Simulation summary

| Compound | Case | Functional | Remark | Result |
|---|---|---|---|---|
| 2H-AlN | Hf_Al–Sc_Al pair, charge -1, spin 1, about Cs symmetry, nucleus: Al with 4 N at 1.87 to 1.92 Å, 4.63 Å from the atom with the most spin | r2SCAN on HSE06 geometries | the sign means little, as η is near 1 | aluminum-27 nuclear quadrupole coupling eQV_zz/h -1.58 MHz |
| α-Al2O3 | Ca_Al defect, charge +1, spin 1, about C1 symmetry, nucleus: Al with 6 O at 1.80 to 2.16 Å, 2.16 Å from the atom with the most spin | r2SCAN on HSE06 geometries | - | aluminum-27 nuclear quadrupole coupling eQV_zz/h -6.40 MHz; site spin magnetisation (Voronoi-cell integration) -0.005 electrons |